DFT results

Q: What does r²SCAN give for Fe7Ir (space group Im-3m)?
A: The strongest Raman line efficiency is 0 ×10⁻⁹ per cm per sr and the total Raman efficiency is 0 ×10⁻⁹ per cm per sr.

Task: estimate the r²SCAN + spin-orbit coupling result for valence-band holes in Co2Si-type Sr2Ge (remark: The undoped crystal's own electrons and holes change the coefficient by 10 μV/K or more up to 10¹⁸ per cm³ at 600 K and up to 10¹⁹ at 900 K, and the second set's often at heavier doping and lower temperature too. Those values, of which some even have their sign reversed, hang on the gap, and on giving electrons and holes the same relaxation time. r2SCAN usually makes a gap too narrow. HSE06 gives these bands a gap of 0.82 eV).
Answer: Seebeck coefficient at 300 K (doping 1e+18 per cm³) 552 μV/K, Seebeck coefficient at 300 K (doping 1e+19 per cm³) 355 μV/K, Seebeck coefficient at 300 K (doping 1e+20 per cm³) 169 μV/K and Seebeck coefficient at 300 K (doping 1e+21 per cm³) 38 μV/K